DFT results

Crystal	Space group	Method	ρλ product along the least favorable axis [×10⁻¹⁶ Ω m²]	Transport spin polarization [%]
Y3ZrCu4	P4/mmm	r2SCAN	38.3	-16